First-principles data

TiSi2 in Fddd, #70, Fe impurity, rich limits set by the pure elements or spontaneous vacancies, ignoring other compounds by RPBE on r²SCAN geometries (remark: not checked against measurements) -> equilibrium activation energy of diffusion as an interstitial, from its most stable site (Ti-rich) 2.18 eV, equilibrium activation energy of diffusion as an interstitial, from its most stable site (Si-rich) 2.84 eV
Ti5Si3 in P6_3/mcm, #193, Ta impurity, rich limits set by the pure elements or spontaneous vacancies, ignoring other compounds by r²SCAN (remark: not checked against measurements) -> equilibrium activation energy of diffusion as an interstitial, from its most stable site (Ti-rich) 3.93 eV, equilibrium activation energy of diffusion as an interstitial, from its most stable site (Si-rich) 5.23 eV
NiSi in Pnma, dissolved Cu, rich limits set by the pure elements or spontaneous vacancies, ignoring other compounds by PBEsol on r²SCAN geometries (remark: not checked against measurements) -> equilibrium activation energy of diffusion as an interstitial, from its most stable site (Ni-rich) 3.17 eV, equilibrium activation energy of diffusion as an interstitial, from its most stable site (Si-rich) 3.09 eV
WC in P-6m2, #187, Co impurity, rich limits set by the pure elements or spontaneous vacancies, ignoring other compounds by optB86b-vdW on r²SCAN geometries (remark: not checked against measurements) -> equilibrium activation energy of diffusion as an interstitial, from its most stable site (W-rich) 5.94 eV, equilibrium activation energy of diffusion as an interstitial, from its most stable site (C-rich) 6.43 eV
Nb2N in P-31m, #162, Al impurity, rich limits set by the pure elements or spontaneous vacancies, ignoring other compounds by PBEsol on r²SCAN geometries (remark: not checked against measurements) -> equilibrium activation energy of diffusion as an interstitial, from its most stable site (Nb-rich) 5.45 eV, equilibrium activation energy of diffusion as an interstitial, from its most stable site (N-rich) 7.06 eV
MoSi2 in I4/mmm, #139, Na impurity, rich limits set by the pure elements or spontaneous vacancies, ignoring other compounds by RPBE on r²SCAN geometries (remark: not checked against measurements; may not be converged with the cell's size; this route is in doubt) -> equilibrium activation energy of diffusion as an interstitial, from its most stable site (Mo-rich) 6.63 eV, equilibrium activation energy of diffusion as an interstitial, from its most stable site (Si-rich) 5.98 eV
ZrN in Fm-3m, #225, Si impurity, rich limits set by the pure elements or spontaneous vacancies, ignoring other compounds by PBEsol on r²SCAN geometries (remark: not checked against measurements; this route is in doubt) -> equilibrium activation energy of diffusion as an interstitial, from its most stable site (Zr-rich) 7.61 eV, equilibrium activation energy of diffusion as an interstitial, from its most stable site (N-rich) 8.82 eV
HfN in Fm-3m, #225, Al impurity, rich limits set by the pure elements or spontaneous vacancies, ignoring other compounds by PBEsol on r²SCAN geometries (remark: not checked against measurements) -> equilibrium activation energy of diffusion as an interstitial, from its most stable site (Hf-rich) 9.56 eV, equilibrium activation energy of diffusion as an interstitial, from its most stable site (N-rich) 11.46 eV
NbC in Fm-3m, #225, Co impurity, rich limits set by the pure elements or spontaneous vacancies, ignoring other compounds by optB86b-vdW on r²SCAN geometries (remark: not checked against measurements; this route is in doubt) -> equilibrium activation energy of diffusion as an interstitial, from its most stable site (Nb-rich) 3.83 eV, equilibrium activation energy of diffusion as an interstitial, from its most stable site (C-rich) 3.71 eV
TiC in Fm-3m, #225, Pt impurity, rich limits set by the pure elements or spontaneous vacancies, ignoring other compounds by PBEsol on r²SCAN geometries (remark: not checked against measurements) -> equilibrium activation energy of diffusion as an interstitial, from its most stable site (Ti-rich) 6.68 eV, equilibrium activation energy of diffusion as an interstitial, from its most stable site (C-rich) 7.35 eV
Zr in P6_3/mmc, #194, Ag impurity by RPBE on r²SCAN geometries (remark: the same calculation in r2SCAN missed its lab check) -> equilibrium activation energy of diffusion as an interstitial, from its most stable site 2.52 eV
Nb in Im-3m, #229, Si impurity by PBEsol on r²SCAN geometries (remark: the same calculation in r2SCAN missed its lab check) -> equilibrium activation energy of diffusion as an interstitial, from its most stable site 3.13 eV